Ir4Bi3AsS4 [R3] | MN15 (remark: doubtful: it includes the strain energy of another functional's geometry) | energy of mixing from IrBiS and IrAsS in the P213 structure: 48.00 meV/atom